DFT results

Within RPBE on r2SCAN geometries, Ga on Ta's site in amorphous Cu50Ta50 (mean over sites) (remark: not checked against measurements; a learned potential made the glass; only 2 sites gave a value) is found to have an E<sub>sub</sub> with μ_Ga and μ_Ta set to the bulk elements of -0.20 eV.

Within rev-vdW-DF2, the Si-terminated PtSi(011) slab with one Pd atom substituted for Si in its uppermost atomic plane (indexed with b < a < c) (remark: this method missed its lab check on pure metals) is found to have a Pd-for-Si substitution energy vs. solid palladium and silicon of 0.85 eV and an E<sub>seg</sub> (vs. equivalent site 5.1 Å deep, negative when this site is preferred) of -0.09 eV.

one hydrogen atom replacing silicon 2.1 Å into CsCl-type RuSi from the (110) facet terminated by ruthenium and silicon (H at the vacancy edge, cost of creating the vacancy included) was studied in r2SCAN+rVV10 on rescaled rev-vdW-DF2 geometries (remark: the same calculation in rev-vdW-DF2 missed its lab check on pure metals), where its H-for-Si substitution energy vs. ½ H<sub>2</sub>(g) and bulk Si equals 1.95 eV and its E<sub>seg</sub> (vs. equivalent site 4.2 Å deep, negative when this site is preferred) equals 0.12 eV.

the Si/Ti-terminated (131) surface of C54-type TiSi<sub>2</sub> containing one Ir-on-Ti point defect 2.8 Å deep (cell edges a₀ < b₀ < c₀) was studied in rev-vdW-DF2 (remark: this method missed its lab check on pure metals), where its Ir-for-Ti substitution energy vs. solid iridium and titanium equals 0.75 eV and its E<sub>seg</sub> (vs. equivalent site 4.6 Å deep, negative when this site is preferred) equals 0.23 eV.

Sb in place of one Ti atom 0.2 Å below the Si/Ti-terminated Ti5Si3(0001) surface was studied in rev-vdW-DF2 (remark: this method missed its lab check on pure metals; not fully relaxed), where its Sb-on-Ti defect formation energy E<sub>f</sub> (chemical potentials: gas-phase SbH<sub>3</sub> − 3/2 H<sub>2</sub> for Sb, elemental solid for Ti) equals -1.38 eV and its E<sub>seg</sub> (vs. equivalent site 5.1 Å deep, negative when this site is preferred) equals -2.43 eV.

Within rev-vdW-DF2, one Ir atom filling a single Si vacancy 0.7 Å beneath the Si/Ti-terminated (210) facet of TiSi (axes b < c < a) (remark: this method missed its lab check on pure metals) is found to have an Ir-for-Si substitution energy vs. solid iridium and silicon of 0.44 eV and an E<sub>seg</sub> (vs. equivalent site 5.0 Å deep, negative when this site is preferred) of -0.32 eV.

substitutional La on the Hf site in amorphous Hf<sub>41</sub>Si<sub>11</sub>N<sub>48</sub> (avg. over sites) was studied in RPBE on r2SCAN geometries (remark: not checked against measurements; a learned potential made the glass), where its E<sub>sub</sub> with μ_La and μ_Hf set to the bulk elements equals 0.56 eV.

Within BEEF-vdW on rescaled rev-vdW-DF2 geometries, the Si-terminated ZrSi<sub>2</sub>(021) slab with one S atom substituted for Si in its uppermost atomic plane (c < a < b setting) (remark: the same calculation in rev-vdW-DF2 missed its lab check on pure metals) is found to have a substitution energy of S for Si (S referenced to gas-phase H<sub>2</sub>S minus H<sub>2</sub>, Si to solid Si) of -1.64 eV and an E<sub>seg</sub> (vs. equivalent site 5.6 Å deep, negative when this site is preferred) of -1.90 eV.

Within rev-vdW-DF2, Nb in place of one Cu atom 3.6 Å below the Cu(100) surface (remark: this method missed its lab check on pure metals) is found to have a Nb-for-Cu substitution energy vs. solid niobium and copper of 1.21 eV and an E<sub>seg</sub> (vs. equivalent site 5.4 Å deep, negative when this site is preferred) of 0.10 eV.

Within rev-vdW-DF2, W in place of one Ni atom 4.3 Å below the Al-terminated NiAl(100) surface (remark: this method missed its lab check on pure metals; the clean slab may be magnetic) is found to have a W_Ni defect formation energy (μ_W from solid W, μ_Ni from ferromagnetic bulk Ni) of 2.60 eV.

Within RPBE on r2SCAN geometries, Sn on Ta's site in amorphous TaB2 (mean over sites) (remark: not checked against measurements; a learned potential made the glass) is found to have an E<sub>sub</sub> with μ_Sn and μ_Ta set to the bulk elements of 4.46 eV.

the Si-terminated NiSi<sub>2</sub>(111) surface with one Si atom at 4.6 Å depth replaced by Ir was studied in r2SCAN+rVV10 on rescaled rev-vdW-DF2 geometries (remark: the same calculation in rev-vdW-DF2 missed its lab check on pure metals), where its Ir-for-Si substitution energy vs. solid iridium and silicon equals 0.07 eV.

Within BEEF-vdW on rescaled rev-vdW-DF2 geometries, Nb substituting for one Ta atom at a depth of 3.3 Å in Si-terminated TaSi<sub>2</sub>(10-12) (remark: the same calculation in rev-vdW-DF2 missed its lab check on pure metals) is found to have a Nb-for-Ta substitution energy vs. solid niobium and tantalum of -0.21 eV and an E<sub>seg</sub> (vs. equivalent site 4.2 Å deep, negative when this site is preferred) of 0.01 eV.

Pd substituting for one Ti atom at a depth of 1.3 Å in Al-terminated Al<sub>3</sub>Ti(110) was studied in r2SCAN+rVV10 on rescaled rev-vdW-DF2 geometries (remark: the same calculation in rev-vdW-DF2 missed its lab check on pure metals), where its Pd-for-Ti substitution energy vs. solid palladium and titanium equals 0.28 eV and its E<sub>seg</sub> (vs. equivalent site 4.0 Å deep, negative when this site is preferred) equals 0.24 eV.

substitutional Sn on the W site in amorphous W<sub>50</sub>Si<sub>20</sub>N<sub>30</sub> (avg. over sites) was studied in RPBE on r2SCAN geometries (remark: not checked against measurements; a learned potential made the glass; the glass settled further at some sites), where its E<sub>sub</sub> with μ_Sn and μ_W set to the bulk elements equals 2.08 eV.

Nb substituted for one Ti atom 2.2 Å below the TiN(100) surface was studied in rev-vdW-DF2 (remark: this method missed its lab check on pure metals; run without spin, though it may be magnetic), where its Nb-for-Ti substitution energy vs. solid niobium and titanium equals 1.51 eV.